Relaxed structures from a DFT study of these cases:
- solid Ta(C5H15N2Si)(NtBu)(NMe2)2 (C5H15N2Si has SMILES CN(C)[N-][Si](C)(C)C); molecular crystal
- gaseous Ta(C5H15N2Si)(NtBu)(NMe2)2 (C5H15N2Si has SMILES CN(C)[N-][Si](C)(C)C)

They can include metastable forms, forms that only their symmetry keeps from distorting, and reference structures, such as a clean host or a free molecule. Many lattices were held, and may come from another functional.

The crystal (TaSiC13H36N5), relaxed in rev-vdW-DF2 with the lattice free:
{"group": "P2_1/c", "cell": {"a": 9.247, "b": 33.381, "c": 14.659, "beta": 115.25}, "sites": [["C", "4e", 0.0112, 0.5694, 0.4324], ["C", "4e", 0.0498, 0.1765, 0.8144], ["C", "4e", 0.0907, 0.2104, 0.5283], ["C", "4e", 0.1304, 0.0534, 0.8519], ["C", "4e", 0.1368, 0.5918, 0.8936], ["C", "4e", 0.1494, 0.1452, 0.3182], ["C", "4e", 0.1504, 0.2352, 0.1496], ["C", "4e", 0.1629, 0.1115, 0.4748], ["C", "4e", 0.1727, 0.1048, 0.3736], ["C", "4e", 0.1996, 0.7244, 0.3363], ["C", "4e", 0.2241, 0.5119, 0.006], ["C", "4e", 0.2476, 0.1517, 0.0327], ["C", "4e", 0.2482, 0.529, 0.4884], ["C", "4e", 0.2715, 0.0495, 0.745], ["C", "4e", 0.2804, 0.6894, 0.0245], ["C", "4e", 0.2947, 0.6603, 0.4129], ["C", "4e", 0.3063, 0.5267, 0.8265], ["C", "4e", 0.3253, 0.5949, 0.2019], ["C", "4e", 0.3309, 0.2299, 0.9556], ["C", "4e", 0.3384, 0.0879, 0.3933], ["C", "4e", 0.3572, 0.6181, 0.7047], ["C", "4e", 0.4036, 0.1607, 0.7633], ["C", "4e", 0.4236, 0.6753, 0.8271], ["C", "4e", 0.4241, 0.661, 0.7274], ["C", "4e", 0.4532, 0.7159, 0.1849], ["C", "4e", 0.4606, 0.5407, 0.3125], ["H", "4e", 0.0045, 0.2012, 0.7596], ["H", "4e", 0.0084, 0.2015, 0.4514], ["H", "4e", 0.0313, 0.1578, 0.3032], ["H", "4e", 0.0375, 0.0511, 0.0239], ["H", "4e", 0.0453, 0.1239, 0.4616], ["H", "4e", 0.0488, 0.5987, 0.9236], ["H", "4e", 0.0499, 0.0365, 0.8754], ["H", "4e", 0.0543, 0.6592, 0.69], ["H", "4e", 0.074, 0.0821, 0.8176], ["H", "4e", 0.0774, 0.5949, 0.4814], ["H", "4e", 0.0842, 0.1883, 0.5824], ["H", "4e", 0.0897, 0.0815, 0.1339], ["H", "4e", 0.105, 0.6089, 0.8235], ["H", "4e", 0.1063, 0.2062, 0.1624], ["H", "4e", 0.1131, 0.7108, 0.2647], ["H", "4e", 0.1252, 0.1569, 0.792], ["H", "4e", 0.1503, 0.132, 0.0298], ["H", "4e", 0.1509, 0.5216, 0.0449], ["H", "4e", 0.1511, 0.7463, 0.8442], ["H", "4e", 0.1543, 0.2434, 0.7078], ["H", "4e", 0.1557, 0.1411, 0.2454], ["H", "4e", 0.1783, 0.0829, 0.5155], ["H", "4e", 0.1842, 0.6955, 0.9494], ["H", "4e", 0.2074, 0.6431, 0.348], ["H", "4e", 0.2078, 0.5104, 0.5361], ["H", "4e", 0.2113, 0.611, 0.1651], ["H", "4e", 0.2134, 0.0209, 0.4976], ["H", "4e", 0.2143, 0.2108, 0.5349], ["H", "4e", 0.2155, 0.0775, 0.7048], ["H", "4e", 0.2335, 0.617, 0.6972], ["H", "4e", 0.2423, 0.6639, 0.0577], ["H", "4e", 0.2424, 0.0599, 0.9188], ["H", "4e", 0.2424, 0.1669, 0.3638], ["H", "4e", 0.2539, 0.6031, 0.9487], ["H", "4e", 0.2562, 0.1325, 0.523], ["H", "4e", 0.2662, 0.5392, 0.75], ["H", "4e", 0.2728, 0.2317, 0.1553], ["H", "4e", 0.2867, 0.2437, 0.4063], ["H", "4e", 0.2966, 0.0297, 0.6937], ["H", "4e", 0.3004, 0.6769, 0.8199], ["H", "4e", 0.311, 0.7303, 0.3274], ["H", "4e", 0.3178, 0.1606, 0.1119], ["H", "4e", 0.3217, 0.0059, 0.3213], ["H", "4e", 0.3239, 0.5101, 0.4649], ["H", "4e", 0.325, 0.1416, 0.7001], ["H", "4e", 0.325, 0.5531, 0.5374], ["H", "4e", 0.3258, 0.6423, 0.4814], ["H", "4e", 0.327, 0.1341, 0.0092], ["H", "4e", 0.3455, 0.0823, 0.3212], ["H", "4e", 0.3502, 0.5193, 0.0547], ["H", "4e", 0.3547, 0.1914, 0.7508], ["H", "4e", 0.3563, 0.6075, 0.6333], ["H", "4e", 0.361, 0.0595, 0.4354], ["H", "4e", 0.3651, 0.586, 0.1434], ["H", "4e", 0.3844, 0.0572, 0.81], ["H", "4e", 0.3865, 0.6794, 0.0138], ["H", "4e", 0.4013, 0.2407, 0.0333], ["H", "4e", 0.4028, 0.1493, 0.8336], ["H", "4e", 0.4037, 0.6642, 0.3998], ["H", "4e", 0.415, 0.2138, 0.9333], ["H", "4e", 0.4165, 0.6159, 0.2537], ["H", "4e", 0.4243, 0.5397, 0.8744], ["H", "4e", 0.4251, 0.6909, 0.2248], ["H", "4e", 0.4306, 0.5974, 0.7655], ["H", "4e", 0.4337, 0.1094, 0.4374], ["H", "4e", 0.44, 0.2067, 0.3262], ["H", "4e", 0.449, 0.515, 0.3561], ["H", "4e", 0.4516, 0.0619, 0.1336], ["H", "4e", 0.4765, 0.7055, 0.8468], ["H", "4e", 0.4838, 0.7425, 0.2336], ["H", "4e", 0.4869, 0.0295, 0.2381], ["H", "4e", 0.4924, 0.6547, 0.8895], ["N", "4e", 0.0156, 0.2213, 0.9698], ["N", "4e", 0.025, 0.0126, 0.6987], ["N", "4e", 0.0419, 0.2499, 0.5495], ["N", "4e", 0.0481, 0.0778, 0.3121], ["N", "4e", 0.1138, 0.5455, 0.4014], ["N", "4e", 0.1657, 0.0287, 0.7809], ["N", "4e", 0.23, 0.699, 0.4233], ["N", "4e", 0.3069, 0.5603, 0.2564], ["N", "4e", 0.3189, 0.7247, 0.0892], ["N", "4e", 0.3307, 0.6876, 0.6467], ["Si", "4e", 0.1557, 0.5362, 0.8791], ["Si", "4e", 0.1621, 0.196, 0.9461], ["Ta", "4e", 0.1024, 0.5418, 0.2611], ["Ta", "4e", 0.2131, 0.7213, 0.5461]]}

A free molecule (13 C, 36 H, 5 N, 1 Si and 1 Ta atoms), relaxed in rev-vdW-DF2:
56
pbc="F F F"
H 2.89 -2.796 -1.549
H 1.572 -3.123 -0.383
H 3.274 -3.069 0.172
H 4.421 -0.916 0.286
H 4.067 -0.618 -1.439
H 3.569 0.572 -0.203
H 1.752 2.518 2.855
H 2.674 1.736 1.539
H 2.777 1.097 3.2
H 0.841 -0.06 4.179
H -0.635 -0.267 3.187
H -0.193 1.349 3.816
H -2.706 -1.215 2.182
H -3.578 -2.643 1.553
H -3.164 -1.29 0.462
H -0.019 -3.848 1.993
H -1.719 -4.174 2.447
H -0.875 -2.733 3.089
H -1.93 -2.924 -1.113
H -2.383 -4.265 -0.021
H -0.67 -3.992 -0.448
H 1.805 3.616 0.095
H 0.26 2.973 0.737
H 0.304 3.796 -0.864
H 1.468 2.594 -2.755
H 2.927 2.391 -1.733
H 2.109 0.95 -2.42
H -1.676 -0.558 -3.186
H -3.306 0.093 -2.855
H -2.433 -0.824 -1.6
H -2.251 2.88 -3.703
H -0.628 2.217 -3.999
H -0.842 3.631 -2.934
H -2.884 1.65 0.318
H -3.708 2.504 -1.013
H -2.332 3.266 -0.182
N -0.473 -1.549 0.709
N 2.385 -1.186 -0.258
N 0.966 0.656 2.178
N -0.054 1.019 -0.997
C 2.532 -2.612 -0.515
C 3.662 -0.504 -0.411
C 2.09 1.54 2.45
C 0.207 0.403 3.394
C -2.811 -1.887 1.317
C -0.992 -3.381 2.206
C -1.624 -3.491 -0.222
C -1.461 -2.555 0.991
C 0.855 3.13 -0.173
C 1.952 1.951 -1.998
C -2.314 -0.097 -2.416
C -1.277 2.665 -3.231
C -2.725 2.307 -0.553
N 1.132 1.825 -0.786
Si -1.55 1.491 -1.779
Ta 0.723 -0.243 0.387
